Computed values

- alpha-tin monoxide, Fe interstitial: r2SCAN+rVV10 (remark: a lower state may be missing) number of singly occupied orbitals in the +1 charge state 3, on-site magnetic moment of Fe in the +1 charge state, integrated over the PAW sphere 2.62 Bohr magnetons
- a-GeO2, reaction Ge-O + H2 → Ge-H + H-O of one molecule with one Ge-O bond, lowest found in a search over such bonds: PBE0-D3(BJ) on r2SCAN+rVV10 geometries (remark: the same calculation in r2SCAN+rVV10 missed its lab check on reaction energies; a learned potential made the glass; reducing the cations instead may be far more favourable) reaction energy relative to the gas-phase molecule and the pristine glass (negative = exothermic) -0.80 eV
- Mo(110) + 0.5 ML O (2×1, 3-fold hollow) + 10.7 Cl(ads) per nm², reaction HCl(g) → Cl(surface) + 1/2 H2(g), 1.12 nm² cell: rev-vdW-DF2//r2SCAN+rVV10 (remark: r2SCAN+rVV10 missed its lab check; a rebuilt layer, which a real surface needn't reach) avg. reaction energy, zero to current coverage -0.69 eV
- diamond cubic silicon, Au–N defect pair (Au_Si–N_Si), charge -1, spin 1/2, about Cs symmetry, nucleus: Si with 3 Si at 2.31 to 2.35 Å and 1 Au at 2.38 Å, 2.38 Å from the atom with the most spin, mean of 2 alike: HSE06 (remark: the isotropic part lacks core polarization) eigenvalue of A(²⁹Si) closest to zero -94.3 MHz, intermediate-magnitude principal value of the ²⁹Si hyperfine tensor -95.9 MHz, largest-magnitude principal value of the ²⁹Si hyperfine tensor -160 MHz
- single Ag atom on freestanding monolayer 1H-TaS2 with a V_Ta defect: r2SCAN+rVV10 on rev-vdW-DF2 geometries (remark: not checked against measurements; leaving the opening costs more; noisy, as this method makes the sheet falsely magnetic) ΔE‡ for passage through the sheet from the most stable site 0.99 eV
- H-transfer step from adsorbed CH3CO to the Ru(10-15) surface, CH3CO* → CH2CO* + H*: r2SCAN+rVV10//rev-vdW-DF2 (remark: not checked against measurements) reaction energy at infinite separation of the adsorbed species -0.41 eV
- Co(tmeda)Cl2 adsorbed on Co(0001), tmeda: tetramethylethylenediamine: rev-vdW-DF2 (remark: this method missed its lab check on binding energies; a bond is so stretched that an adsorbate may be little more than its pieces; some starts fell apart, so it may be short-lived) ΔG of adsorption at 200 °C and a pressure of 10 Pa, harmonic adsorbate model -1.59 eV, ΔG of adsorption at 300 °C and a pressure of 10 Pa, harmonic adsorbate model -1.28 eV, ΔG of adsorption at 400 °C and a pressure of 10 Pa, harmonic adsorbate model -0.98 eV
- an isolated pair of neutral Mn and In atoms, lowest electronic state found, spin-unrestricted: scalar-relativistic Hartree-Fock (remark: unlike r2SCAN's) Nα − Nβ at R = 1.2 Å 6, Nα − Nβ at R = 1.3 Å 8, Nα − Nβ at R = 1.4 Å 8, Nα − Nβ at R = 1.5 Å 8, Nα − Nβ at R = 1.8 Å 8, Nα − Nβ at R = 2 Å 8